First-principles data

crystal & space group & system & expt. & functional & remark & result \\
\hline
Pd2InTe & P-6m2 & - & - & r2SCAN+D3(BJ)-ATM+SOC & - & average volume per atom 20.5 Å³ per atom \\
ZrSn2S4Se2 & Cm, monoclinic & ε = +2.4% along [010], all other strain components zero & - & TASK & - & conduction-band effective mass 0.81 mₑ \\
MgIr2C6 & Cmmm, orthorhombic & - & - & MS1 & doubtful: it includes the strain energy of another functional's geometry & formation energy per atom 2.00 eV per atom \\
Zr4CrN5 & R-3m, rhombohedral & - & - & PET-OMat-S (machine-learned potential) & - & lowest Γ-point phonon frequency excluding acoustic modes (imaginary reported as negative) 100.2 cm^-1 \\
Sr3Ga3Si2SbO14 & P321, trigonal & at the lattice parameters of Ba3Ga3Si2SbO14 & - & GW (G0W0 from r2SCAN) & - & lowest photon energy hν with α ≥ 10 μm⁻¹ 6.443 eV; R at 589 nm 6.390 %; index of refraction at 589 nm 1.677; optical extinction coefficient at a wavelength of 589 nm 0.000; index of refraction at 193 nm 2.010; optical extinction coefficient at a wavelength of 193 nm 0.139 \\
RbTlZn2P2 & P-3m1, trigonal & - & - & DFT (LDA) & - & bulk modulus 50 GPa \\
Mg2ZrPbO6 & R3, rhombohedral & - & - & DFT-HSE06 & - & average volume per atom 11.7 Å³ per atom \\
VMoF6 & P4/mmm, tetragonal & P4/mmm-type order, 67% pairs of dissimilar atoms & - & CHGNet 0.3.0 (machine-learned potential) & - & energy relative to the Fm-3m ordering 6.483 meV/atom \\
PdPbI6 & R-3m, rhombohedral & under biaxial strain of +1.5% in the (0001) plane & - & DFT-r2SCAN & - & strain along the (0001) plane normal -0.714 % \\
Cs4CdZnSn2 & C2/m, monoclinic & - & - & optB86b-vdW & doubtful: it includes the strain energy of another functional's geometry & formation energy per atom -0.26 eV per atom \\
ZnPbO3 & R32, rhombohedral & - & - & DFT-r2SCAN & - & computed band-gap energy 0.19 eV \\
ZrPdCuIn & F-43m & - & - & DFT-r2SCAN & - & computed band-gap energy 0.00 eV \\
NaCdI3 & R-3, rhombohedral & biaxially strained by +2% in the (0001) plane, cell otherwise fixed & - & DFT-HSE06 & - & computed minimum direct band gap 3.281 eV; harmonic mean of the directional hole effective masses 1.111 mₑ \\
VGeO4 & Cmmm, orthorhombic & - & - & SOGGA11 & - & magnetization M 0.15 μB/atom \\
BaMn2As2O & P4/mmm & spins parallel & - & DFT-HSE06 & - & largest single-site spin moment (m_max) 4.165 μB \\
V5RuFe4 & P4/mmm, tetragonal & - & - & SevenNet-l3i5 (machine-learned potential) & - & modulus of rigidity (Hill average) 41.18 GPa; polycrystalline Young's modulus (Hill) 115.9 GPa; elastic stiffness constant C11 264.8 GPa; elastic stiffness constant C12 184.6 GPa; elastic stiffness constant C13 176.7 GPa; elastic stiffness constant C33 277.2 GPa \\
α-oxygen & - & under 4.5 GPa pressure & - & PBEsol+SOC & - & magnetization M 1.00 μB/atom \\
Pd7Li3 & C2/m, monoclinic & - & - & DFT-PBEsol & - & density of electronic states g(E) within roughly 0.2 eV on either side of the Fermi level 0.785 states/eV per atom \\
Bi12HfO20 & I23 & +1.2% biaxial strain in the (001) plane & - & DFT-PBEsol & - & harmonic mean of the directional hole effective masses 0.905 mₑ; E_strained − E_unstrained 1.528 meV/atom; avg. in-plane stress (+ = tension) 1.583 GPa \\
Si2H2Cl4 & P21/c & +1.5% uniaxial strain along [001] & - & MS-PBEl & doubtful & harmonic mean of the directional hole effective masses 7.734 mₑ \\
Pb5HgSe6 & C2/m, monoclinic & biaxially strained by +1.5% in the (001) plane, cell otherwise fixed & - & DFT-PBEsol & - & E_strained − E_unstrained 4.311 meV/atom; avg. in-plane stress (+ = tension) 1.658 GPa \\
FeGe2 & I4/mcm & - & a = 5.906, c = 4.95 Å (CuAl2 type), density 7.7 g/cm³ (tetragonal) & DFT-r2SCAN & - & a 5.920 Å; cell length c 4.909 Å; mass per unit volume 7.766 g/cm^3; ⟨d_NN⟩ 2.521 Å; shortest bond length from Fe to its first coordination sphere 2.454 Å; longest Fe–neighbour distance in the first coordination sphere 2.554 Å \\
SnPtS4 & P-4m2, tetragonal & - & - & DFT-HSE06 & - & computed minimum direct band gap 2.482 eV \\
GaAlBSb3 & Cc & P1 order with 71% unlike pairs & - & DFT-PBEsol & - & conduction-band effective mass 0.28 mₑ \\
Fe5Si & P-62m, hexagonal & biaxially strained by +1% in the (0001) plane, cell otherwise fixed & - & OFR2 & doubtful & E_strained − E_unstrained 4.421 meV/atom; avg. in-plane stress (+ = tension) 1.482 GPa \\
Na2SiSe3 & Cmc2_1, orthorhombic & - & - & PBEsol+D3(BJ) & - & computed minimum direct band gap 2.368 eV \\
Sr2TeSe2 & I4/mmm, tetragonal & - & - & DFT-HSE06 & - & formation energy per atom -1.67 eV per atom \\
TiSOCl6 & P-1 & - & - & r2SCAN+D3(BJ) & - & average volume per atom 24.3 Å³ per atom \\
Mg3Cd2ZnSe6 & P-4m2, tetragonal & - & - & PET-MAD-S 1.6 (machine-learned potential) & - & bulk modulus 50 GPa \\
Ti2CoNiGe2 & Pmc21 & - & - & PET-OMat-S (machine-learned potential) & - & formation energy per atom -0.64 eV per atom \\
Ru2MoNiAl4 & P4mm, tetragonal & - & - & DFT-r2SCAN & - & average volume per atom 13.4 Å³ per atom \\
V2Se3 & C2/m & +0.8% uniaxial strain along [010] & - & r2SCAN+D3(BJ) & - & average volume per atom 19.5 Å³ per atom \\